{"compound": "Pnma CaTiO3(001) on P-4m2 Ga2AsP(100) [zincblende (110)]", "method": "r2SCAN+rVV10", "ideal work of separation [J/m^2]": 1.29, "minimum distance across the interface d_min [angstrom]": 1.98, "interface dipole (ID) [eV]": -1.75}
{"compound": "Fm-3m Li2O(111) on Cmc21 Mg2PN3(100)", "method": "r2SCAN+rVV10", "ideal work of separation [J/m^2]": 1.01, "minimum distance across the interface d_min [angstrom]": 1.93, "interface dipole (ID) [eV]": -1.39}